* amorphous GaZnO_x (Ga/Zn = 1/1), O atom (neighbours Ga at 1.91 Å (which has 4 O), Ga at 1.92 Å (4 O), Ga at 1.98 Å (4 O); 2.19 Å from the defect) at an O vacancy (charge +2; the missing O was bonded to 3 Ga; nearest metals Ga at 1.8 Å, Ga at 1.8 Å, Ga at 2.3 Å, Zn at 3.3 Å and Zn at 3.4 Å), spectral broadening 1 eV, measured ZnO peak used as the energy calibration standard: r²SCAN with a full core hole (remark: such values missed their lab check; a learned potential made the glass; includes a lasting rearrangement of the glass) onset of the O K-edge absorption (where the cross-section reaches 0.25 Mb) 532.86 eV, centroid of the O K-edge absorption (over 528 to 548 eV) 538.44 eV, peak energy of the O K-edge absorption (1st of 2 peaks) 534.3 eV, peak energy of the O K-edge absorption (2nd of 2 peaks) 536.6 eV